Calculated properties

At the r2SCAN+rVV10 level, HfMoSe5 (I4mm) shows a density of states within about 0.2 eV of the Fermi level of 0.596 states/eV per atom. According to GGA-PBE, CaF2-type nickel disilicide has a density of states within about 0.2 eV of the Fermi level of 0.304 states/eV per atom and a mean Fermi velocity of 6.869 10⁵ m/s. According to WC, the Ti-Mo-Ru-Co compound TiMoRu₃Co₃ (P4mm) (external pressure of 6 GPa) has a density of states within about 0.2 eV of the Fermi level of 1.134 states/eV per atom. According to GGA-PBE, silver aluminum antimonide (Ag₆AlSb) (Pmm2) (under uniaxial strain of +1% in the [010] direction) has a density of states within about 0.2 eV of the Fermi level of 0.281 states/eV per atom, an energy relative to the unstrained cell of 0.169 meV/atom and a uniaxial stress, positive in tension of 0.259 GPa.